Calculated properties

formula & space group & theory & electron effective mass m* [m_0] \\
\hline
KBi & P2$_{1}$/c & r2SCAN+rVV10 & 0.67 \\
MgTiF6 & R-3 & r2SCAN meta-GGA & 28.00 \\
Fr$_{3}$NbF$_{8}$ & I-42m & r2SCAN meta-GGA & 14.00 \\
Rb$_{2}$AgAuBr$_{6}$ & I4/mmm & r2SCAN+rVV10 & 0.32 \\